Calculated properties

LAK + defect scattering theory predicts that Al-site Mg (Mg(Al)) in IrAl (space group Pm-3m) (remark: not checked against measurements; may not be converged with the cell's size; spin-orbit coupling would change it) has a specific residual resistivity (dilute limit) of 0.925 μΩ cm per at.%.
HSE06 ΔSCF on r²SCAN+rVV10 geometries gives a surface N atom (bonded to 4 Al; 2.6 Å below the surface's top heavy atom; one of 6 alike) of AlN (10-10) face with all top aluminum sites singly occupied by OH and all top nitrogen sites singly occupied by hydrogen (remark: its lab check passed, but had no case like this; the surface is metastable, as it has a lower form) a N 1s ionization potential (IP, relative to vacuum, aligned to one experimental line) of 401.98 eV and a N 1s core-level shift with respect to the substrate line of 0.08 eV.